DFT results

Q: What does DFT-r2SCAN give for the Si dangling bond backed by Si_2O, with added OH, in the interface region of SiO2 on a Si(001) substrate (1.3 Å into the Si from interface 1) (remark: one site in one model; the site was built around H, so may be tight; a lower structure may be missing; its depth differs with its charge; not checked against measurements)?
A: The passivation reaction energy (negative = exothermic) with O2 and H2 molecules as reservoirs, E_F at mid-gap of Si is -4.80 eV and the passivation reaction energy ΔE_r (products minus reactants, H2O source, 1/2 H2 by-product, E_F at mid-gap of Si) is -2.31 eV.

Task: estimate the DFT-r2SCAN result for a near-interface Si dangling bond (3 × N back bonds) with OH added, Si3N4 on polar Al0.25Ga0.75N faces (1.0 Å into the amorphous Si3N4 from interface 2, the N face, (000-1), of Al0.25Ga0.75N against Si3N4) (remark: one site in one model; the site was built around H, so may be tight; a lower structure may be missing; not checked against measurements).
Answer: ΔE of passivation with O2 and H2 molecular references at E_F = E_midgap(Al0.25Ga0.75N), negative = exothermic -4.11 eV and passivation reaction energy (negative if exothermic) from H2O, releasing 1/2 H2, Fermi level at mid-gap of Al0.25Ga0.75N -1.62 eV

Q: What does HISS give for an As dangling bond (backed by two Ga and one As) with added OH near the interface of Al2O3 on As-terminated GaAs(001) (1.2 Å into the GaAs from interface 2, the lower As-terminated (001) face of GaAs against Al2O3) (remark: one site in one model; the site was built around H, so may be tight; a lower structure may be missing; the passivant doesn't stay bonded at the defect; the defect moves or rebonds away from this site; its depth differs with its charge; not checked against measurements)?
A: The ΔE of passivation with O2 and H2 molecular references at E_F = E_midgap(GaAs), negative = exothermic is -3.65 eV and the passivation reaction energy (negative if exothermic) from H2O, releasing 1/2 H2, Fermi level at mid-gap of GaAs is -0.90 eV.